First-principles data

Task: estimate the transition-state theory on HSE06-D3(BJ)//r²SCAN+rVV10 result for Ge2H6 adsorbed on SiO2 (amorphous, dried, strained exposed Si, 1.4 free OH/nm²) (10 Pa gas pressure, 1.45 nm² cell) (remark: not checked against measurements; one patch of a glass that a learned potential made; the slab has a lower form).
Answer: log10 of the equilibrium fractional coverage by the intact molecule, ignoring reactions (250 °C) -6.2

Q: What does transition-state theory on optB88-vdW//r²SCAN+rVV10 give for benzaldehyde adsorbed on bare (100) face of TiN (10 Pa gas pressure, 1.16 nm² cell) (remark: not checked against measurements)?
A: The log10 of the equilibrium fractional coverage by the intact molecule, ignoring reactions (250 °C) is 0.0.

Task: estimate the transition-state theory on r²SCAN+rVV10 result for thiophene adsorbed on clean Mo(110) surface (10 Pa gas pressure, 1.12 nm² cell).
Answer: log10 of the equilibrium fractional coverage by the intact molecule, ignoring reactions (250 °C) 0.0

Q: What does transition-state theory on optB88-vdW//r²SCAN+rVV10 give for bis(cyclopentadienyl)ruthenium adsorbed on a full inhibitor layer of acetylacetone (enol) (bound by Hacac + NH2* → C5H7O2* + NH3; 3.4 per nm²) on amorphous Si3N4 with 4.3×10¹⁴ cm⁻² NH2 and 4.3×10¹⁴ cm⁻² NH (10 Pa gas pressure, 1.16 nm² cell) (remark: not checked against measurements; one patch of a glass that a learned potential made; the slab has a lower form; with estimated vibrations)?
A: The log10 of the equilibrium fractional coverage by the intact molecule, ignoring reactions (250 °C) is -5.7.

Task: estimate the transition-state theory on optB88-vdW//r²SCAN+rVV10 result for MoO2Cl2 adsorbed on a full inhibitor layer of butanethiol (bound by BuSH → C4H9* + S* + ½ H2; 2.7 per nm²), less one molecule per cell, on clean W(110) surface (10 Pa gas pressure, 1.48 nm² cell) (remark: not checked against measurements; with estimated vibrations).
Answer: log10 of the equilibrium fractional coverage by the intact molecule, ignoring reactions (400 °C) 0.0

Q: What does transition-state theory on optB88-vdW//r²SCAN+rVV10 give for tricarbonyl(2,3-dimethylbutadiene)ruthenium adsorbed on Ru(0001)-(2×2)-O (0.25 ML, hcp sites) (10 Pa gas pressure, 1.01 nm² cell) (remark: not checked against measurements)?
A: The log10 of the equilibrium fractional coverage by the intact molecule, ignoring reactions (250 °C) is 0.0.

Task: estimate the transition-state theory on optB88-vdW//r²SCAN+rVV10 result for WF6 adsorbed on a full inhibitor layer of bis(dimethylamino)dimethylsilane (bound by SiMe2(NMe2)2 + H* → SiC4H12N* + C2H7N; 1.8 per nm²), less one molecule per cell, on a-Al2O3 with a surface OH coverage of 7.2 per nm² (10 Pa gas pressure, 1.11 nm² cell) (remark: not checked against measurements; one patch of a glass that a learned potential made; the slab has a lower form; with estimated vibrations).
Answer: log10 of the equilibrium fractional coverage by the intact molecule, ignoring reactions (400 °C) -7.2

Q: What does transition-state theory on optB88-vdW//r²SCAN+rVV10 give for (cyclopentadienyl)tris(dimethylamido)hafnium adsorbed on a full inhibitor layer of pivalic acid (bound by tBuCOOH → C5H9O2* + ½ H2; 3.4 per nm²) on clean Cu(111) surface (10 Pa gas pressure, 1.48 nm² cell) (remark: not checked against measurements; with estimated vibrations)?
A: The log10 of the equilibrium fractional coverage by the intact molecule, ignoring reactions (250 °C) is -8.0.

Q: What does transition-state theory on rev-vdW-DF2//r²SCAN+rVV10 give for H2O adsorbed on a full inhibitor layer of 3-hexyne (bound by hexyne + H* → C6H11*; 2.5 per nm²) on a-HfO2 with a surface OH coverage of 6.7 per nm² (10 Pa gas pressure, 1.19 nm² cell) (remark: r2SCAN+rVV10 missed its lab check on layers' densities and losses; one patch of a glass that a learned potential made)?
A: The log10 of the equilibrium fractional coverage by the intact molecule, ignoring reactions (250 °C) is -4.1.

Q: What does transition-state theory on r²SCAN+rVV10 give for H2O adsorbed on a full inhibitor layer of butanethiol (bound by BuSH + OH* → C4H9S* + H2O; 3.1 per nm²) on a-Ta2O5 with a surface OH coverage of 4.7 per nm² (10 Pa gas pressure, 1.27 nm² cell) (remark: this method missed its lab check on layers' densities and losses; one patch of a glass that a learned potential made; the slab has a lower form)?
A: The log10 of the equilibrium fractional coverage by the intact molecule, ignoring reactions (250 °C) is -3.9.